r2SCAN+D3(BJ) gives tetragonal BaAg$_2$F$_{12}$ [No. 115] a formation energy of -1.51 eV atom⁻¹.
PBEsol gives orthorhombic V$_2$CrC$_2$ [No. 36] a formation energy of -0.42 eV atom⁻¹.
PBEsol gives triclinic Ti$_4$Ru$_2$Ir [No. 2] a formation energy of -0.72 eV atom⁻¹.
r2SCAN gives hexagonal TiPdIn [No. 189] (remark: doubtful) a formation energy of -0.51 eV atom⁻¹.
MACE-MPA-0 (machine-learned potential) predicts that tetragonal Ti$_3$Pd$_2$ [No. 123] has a formation energy of -0.44 eV atom⁻¹.
PBEsol predicts that tetragonal CaSnSeS [No. 119] has a formation energy of -1.28 eV atom⁻¹.
HSE06 predicts that tetragonal ZrW$_2$MoN$_2$ [No. 99] (remark: doubtful: it includes the strain energy of another functional's geometry) has a formation energy of -0.10 eV atom⁻¹.
PBEsol predicts that Co2GaSn3 [Fmm2] has a formation energy of -0.16 eV atom⁻¹.
HSE06 gives HgZnTe2 [Pmn21] a formation energy of -0.44 eV atom⁻¹.
r2SCAN gives monoclinic Ba$_2$MoW$_5$Se$_6$ [No. 6] a formation energy of -0.76 eV atom⁻¹.
r2SCAN+SOC gives CaPdP [Pmc21] a formation energy of -1.13 eV atom⁻¹.
TPSS predicts that monoclinic Ga$_2$Ge$_2$O$_7$ [No. 15] (remark: doubtful: it includes the strain energy of another functional's geometry) has a formation energy of -1.70 eV atom⁻¹.
LDA gives monoclinic Cu$_4$Al$_4$S$_4$Te$_3$Se [No. 6] (remark: doubtful: it includes the strain energy of another functional's geometry) a formation energy of -0.54 eV atom⁻¹.
PET-OMat-S (machine-learned potential) gives orthorhombic In$_5$P$_2$AsSb$_2$ [No. 44] a formation energy of -0.16 eV atom⁻¹.
PBEsol predicts that hexagonal ordered W$_{0.75}$Mo$_{0.25}$C [No. 187] has a formation energy of -0.24 eV atom⁻¹.
BEEF-vdW predicts that tetragonal Au$_3$InSb$_2$ [No. 139] (remark: doubtful: it includes the strain energy of another functional's geometry) has a formation energy of -0.04 eV atom⁻¹.